First-principles data

La2C3(100) surface (space group #220), terminated by half a layer of C, with La2C beneath by r²SCAN => WF 2.41 eV